DFT results

| formula | space group | theory | remark | energy of mixing ΔE_mix (reference states: SrIrGe3 and SrIrSi3, both in space group I4mm) [meV per atom] |
|---|---|---|---|---|
| Ir2Sr2Si5Ge | Amm2 | DFT-LDA | doubtful: it includes the strain energy of another functional's geometry | -7.957 |